{"formula": "rhombohedral Fe6CoGe", "sg": "R-3m, No. 166", "case": "neutral interstitial B atom, vs. pure elements, 32 atoms/cell", "xc": "PET-OMat-S (machine-learned potential)", "E_f [eV]": 0.88}